DFT results

Crystal; Symmetry; System; Theory; Remark; Result
underdense amorphous InGaZnO4 of density 5.53 g/cm³; -; "In atom (neighbours O at 2.08, 2.12, 2.13, 2.15 and 2.25 Å; nearest metal Zn at 2.95 Å; 6.61 Å from the defect) at an O vacancy holding one H (charge 0; as H on metal; the missing O was bonded to 1 In, 1 Ga and 1 Zn; nearest metals Zn at 1.8 Å, In at 2.4 Å, Ga at 2.8 Å, In at 3.2 Å and Zn at 3.4 Å)"; LAK on r2SCAN geometries; "not checked against measurements; a learned potential made the glass; it may ionize in a larger cell; the isotropic part lacks core polarization; this form is never the stable one in HSE06"; "¹¹⁵In isotropic hyperfine coupling constant 47.2 MHz; ¹¹⁵In hyperfine interaction along the principal axis of weakest coupling 47.0 MHz; ¹¹⁵In HFCC (intermediate-magnitude principal component) 47.1 MHz; ¹¹⁵In hyperfine coupling tensor principal component (largest in magnitude) 47.5 MHz"
rutile SnO2; P4_2/mnm, tetragonal; substitutional iron on the tin site (Fe_{Sn}), charge +1, spin 3/2, about D2h symmetry, nucleus: O with 1 Fe at 1.93 Å and 2 Sn at 2.12 Å, 1.93 Å from the atom with the most spin, mean of 2 alike; HSE06; the ground state is unsure; "¹⁷O HFC principal value Aii (lowest in magnitude) 6.38 MHz; principal component of A(¹⁷O) with the second-largest magnitude -8.56 MHz; oxygen-17 hyperfine interaction tensor eigenvalue farthest from zero -14.7 MHz; core spin-polarisation contribution to A_iso(¹⁷O) -2.27 MHz"
gas-phase ion-pair formation e⁻ + (SiH2O)3 → H5O3Si3⁺ (SMILES O1[SiH]O[SiH2]O[SiH2]1) + H⁻ + e⁻; -; parent molecule: cyclotrisiloxane; PBE0-D3(BJ)//ωB97X-D3(BJ); not checked against measurements; thermochemical onset at 0 K 10.06 eV
polar orthorhombic (Pca21) Hf0.5Zr0.5O2 with Mg on 3.12% of the cation sites and compensating vacancies on 1.56% of the O sites; -; (111) film at +1% biaxial strain, one quasi-random Zr16Hf15MgO63 cell, single domain, axis 1 the long one and 3 along the polarization as counted from fluorite; r2SCAN; not checked against measurements; "elastic stiffness coefficient c44 (Voigt notation) 81 GPa; elastic stiffness coefficient c55 (Voigt notation) 69 GPa; elastic stiffness coefficient c66 (Voigt notation) 109 GPa"
wurtzite ZnO(0001) surface hydroxylated with 5.6 OH/nm² at bridging sites; -; reaction O-H* + SiMe3(NMe2) → O-SiMe3* + HNMe2 (SiMe3(NMe2) = (dimethylamino)trimethylsilane), A = 1.08 nm² per cell; optB88-vdW//r2SCAN+rVV10; "r2SCAN+rVV10 missed its lab check on barriers; a lower path may exist; the polar slab has an unscreened field"; ΔE‡ relative to the separated reactants 0.02 eV
NO(ads) on IrAl(110) with Al/Ir termination; -; -; optB88-vdW//rev-vdW-DF2; the same calculation in rev-vdW-DF2 missed its lab check on binding energies; "harmonic free energy of adsorption at 10 Pa and 200 °C -0.71 eV; harmonic free energy of adsorption at 10 Pa and 300 °C -0.47 eV; harmonic free energy of adsorption at 10 Pa and 400 °C -0.23 eV"
clean (-111)-oriented slab of monoclinic HfO2; -; "top Hf atom (originally bonded to 6 O) carrying 3 acnac (the surface has 3 H on its O atoms; acnac = 4-iminopent-2-en-2-olate), surface area of 1.31 nm² per cell"; r2SCAN+rVV10; "a state may be metastable; crowded by its periodic images"; "QTAIM charge of the Hf atom 2.70 e; combined Bader charge of the ligands -2.13 e; Δz(Hf), outward positive 1.48 Å; d_min(Hf–surface) 1.97 Å; number of bonds still linking the Hf atom to the surface 3"
*HCHO → *HCO + *H on NbSi2(10-12) (Si-terminated); -; -; harmonic transition-state theory on RPBE//rev-vdW-DF2; the surface itself rearranges; "log10 k_fwd (s⁻¹) at 200 °C 2.7; log10 k_fwd (s⁻¹) at 300 °C 4.6; log10 k_fwd (s⁻¹) at 400 °C 5.9; log10 kb (s⁻¹ per site, unit coverages) at 300 °C 6.4; log10 γ at 300 °C, γ = reaction probability per gas-surface collision -4.1"
α-cristobalite SiO2(101) with 4.9 single silanols per nm²; -; reaction O-H* + Hf(MeCp)2Me(OMe) → O-Hf(MeCp)2Me* + MeOH (first ligand exchange), 1.63 nm² cell; transition-state theory on ωB97M-V//r2SCAN+rVV10; r2SCAN+rVV10 missed its lab check on barriers; "base-10 logarithm of the rate constant (s⁻¹) at 100 °C, with the adsorbed state as the initial state 7.1; base-10 logarithm of the rate constant (s⁻¹) at 200 °C, with the adsorbed state as the initial state 8.1; base-10 logarithm of the rate constant (s⁻¹) at 300 °C, with the adsorbed state as the initial state 8.8; base-10 logarithm of the rate constant (s⁻¹) at 400 °C, with the adsorbed state as the initial state 9.2"
hydroxylated m-HfO2(-111) with terminal and bridging OH coverages of 2.3 and 2.3 nm⁻²; -; "surface Hf atom (bonded to 6 O, and to Se of the adsorbate; 1.7 Å below the adsorbate-free surface's top heavy atom) beside reacted H2Se (split into HSe (on Hf) and H (on O)), adsorption density 0.76 nm⁻²"; HSE06 ΔSCF on r2SCAN+rVV10 geometries; "its lab check passed, but had no case like this; its calibration, in a metal, may not carry over; other products may be lower; less sure for a transition metal in a compound"; Hf 4f7/2 core-electron binding energy (CEBE) from the adsorbate-free substrate's vacuum level on a scale anchored to one measured line 21.28 eV
In2O3 in the amorphous phase; -; O atom (neighbours In at 2.07 Å (which has 6 O), In at 2.10 Å (6 O), In at 2.17 Å (6 O)), defect-free, melt-quenched sample 4, broadened by 1 eV, energy scale aligned to the experimental peak of ZnO; r2SCAN with half a core hole; "such values missed their lab check; a learned potential made the glass"; "E_onset (O K-edge, σ = 0.25 Mb) 531.13 eV; centre of gravity of the oxygen K-edge X-ray absorption spectrum over 528–548 eV 538.42 eV; O K-edge XANES peak energy (peak 1 of 3) 533.0 eV; E_peak (O K-edge XAS, 2nd of 3 peaks) 538.4 eV; O K-edge photoabsorption peak location (no. 3 of 3) 544.6 eV"
CH3CO(ads) → CH3C(ads) + O(ads) on CoAl(110) with mixed Al/Co termination; -; -; rev-vdW-DF2; -; "C–O distance in the transition state, breaking bond 1.72 Å; magnitude of the TS imaginary frequency with the slab atoms held fixed 442 cm⁻¹; net Bader charge on the adsorbate in the activated complex -1.49 e; ΔZPE‡ (forward) -0.05 eV"
isolated neutral O–Ir atom pair; -; state: lowest found, energy reference: free atoms; scalar-relativistic ωB97M-V; not checked against measurements; "potential energy of interaction with the atoms 0.5 Å apart 915.2 eV; potential energy of interaction with the atoms 0.6 Å apart 495.5 eV; potential energy of interaction with the atoms 0.7 Å apart 271.0 eV"
a-InGaO (In:Ga = 1:5); -; "Ga atom (bonded to 5 O; 3.21 Å from the defect) at interstitial H (charge -1; as a hydroxyl; nearest metals Ga at 2.3 Å, Ga at 2.4 Å, In at 2.6 Å, Ga at 2.8 Å and Ga at 3.0 Å)"; r2SCAN; "such values missed their lab check; a learned potential made the glass; metals trap two of the electrons, and in HSE06 such forms are almost never as stable as charge +1; the sign means little, as η is near 1"; "quadrupole interaction constant C_Q of the ⁷¹Ga nucleus -13.8 MHz; asymmetry ηQ of the quadrupole coupling tensor 0.97"
the reaction Ir(MeCp)(cod)* → Ir(cyclo[CCH2CH2CHCHCH2CH2CH])(MeCp)* + H* on Ir(111) precovered with 5.6 NH per nm²; -; 1.61 nm² cell, cod: 1,5-cyclooctadiene; harmonic transition-state theory on optB88-vdW//rev-vdW-DF2; "the same calculation in rev-vdW-DF2 missed its lab check on clean surfaces' barriers; the layer has a lower arrangement that the search missed; the search may have missed a lower arrangement of the layer; may be too fast, as any rise to the separated fragments isn't counted"; "log10 k_fwd (s⁻¹) at 200 °C 1.7; log10 k_fwd (s⁻¹) at 300 °C 3.7; log10 k_fwd (s⁻¹) at 400 °C 5.1"
the reaction N(CH3)2* + H2O* → HN(CH3)2* + OH* on W(110); -; -; harmonic transition-state theory on rev-vdW-DF2; this method missed its lab check on barriers; "200 °C forward rate constant per site at unit coverages, log10(k/s⁻¹) 7.9; 300 °C forward rate constant per site at unit coverages, log10(k/s⁻¹) 8.7; 400 °C forward rate constant per site at unit coverages, log10(k/s⁻¹) 9.3; log10 kb (s⁻¹ per site, unit coverages) at 300 °C 5.0"